a-InGaZnO4 (low density, 5.24 g/cc), Zn atom (bonded to 4 O; 2.27 Å from the defect) at an O vacancy holding one H (charge +1; as H on metal; the missing O was bonded to 2 In and 2 Zn; nearest metals In at 2.0 Å, Zn at 2.2 Å, In at 2.2 Å, Zn at 2.3 Å and Ga at 3.4 Å) by HSE06 on r²SCAN geometries (remark: such values missed their lab check; a learned potential made the glass) → C_Q(⁶⁷Zn) -35.4 MHz